When Al₃Ni (space group Pnma, orthorhombic) (cementite-type structure, axes c < a < b, in shear on (010) along [001], other stresses relaxed) is calculated with RPBE (remark: not checked against measurements), the critical engineering shear strain at the stress peak is 17.5 %.
When SnO₂ (space group P4₂/mnm, tetragonal) (rutile-type structure, in shear on (010) along [001], other stresses relaxed) is calculated with r2SCAN meta-GGA (remark: not checked against measurements; another distortion may set in much earlier), the critical engineering shear strain at the stress peak is 43.8 %.
When BAs (space group F4̄3m, cubic) (in shear on (001) along [100], other stresses relaxed) is calculated with r2SCAN meta-GGA (remark: not checked against measurements), the critical engineering shear strain at the stress peak is 37.2 %.
When Sn₅Cu₆ (space group C2/c, monoclinic) (η′-phase structure, axes b < c < a, β = 98°, in shear on (100) along [010], other stresses relaxed) is calculated with DFT (PBEsol) (remark: not checked against measurements; earlier instabilities weren't tested), the critical engineering shear strain at the stress peak is 19.7 %.
We ran r2SCAN meta-GGA on BN (space group P63mc) (wurtzite structure, in shear on (0001) along [2-1-10], other stresses relaxed) (remark: not checked against measurements) and found that its critical engineering shear strain at the stress peak is 28 %.
When W (space group Pm-3n) (A15 structure, in shear on (011) along [100], other stresses relaxed) is calculated with r2SCAN meta-GGA (remark: not checked against measurements), the critical engineering shear strain at the stress peak is 25.8 %.